According to PBEsol, Ni2W (P6/mmm, hexagonal) has a density of states N(E) averaged over approximately EF ± 0.4 eV of 1.027 states/eV per atom.
According to r²SCAN+D3(BJ), KH3Cu2Se2O10 (C2/m, monoclinic) has a largest single-site spin moment (m_max) of 0.724 Bohr magnetons.
According to r²SCANh, a zirconium-on-niobium substitution in VNbO5 (Pnma, orthorhombic) (1 in 4) has a computed widest DOS gap near the Fermi level EF of 1.732 eV, a computed occupied-unoccupied gap of 0.000 eV and a largest single-site spin moment (m_max) of 0.239 Bohr magnetons.
At the r2SCAN level, Zn3Cd2S3Se2 (Imm2, orthorhombic) shows an atomic volume of 23 Å³ per atom.
According to r²SCAN+rVV10, a neutral Ti-on-Co antisite in TiCrCo2 (P4/mmm) (32-atom cell, from the pure elements) (remark: doubtful: it includes the strain energy of another functional's geometry) has a formation energy of 1.5 eV.
According to PET-OMat-S (machine-learned potential), the (010) face of TiZr2C2 (C2/m, monoclinic) (7.0 Å film) has a surface formation energy of 1.6 J m⁻².
According to PET-OMAD-S (machine-learned potential), Ag5Te2S (C2/c) has an atomic volume of 24 Å³ per atom.
According to r²SCAN+D3(BJ)-ATM, an atomically thin sheet of CuC4N2H4Cl2 has a valence band maximum below the vacuum level of 5.9 eV.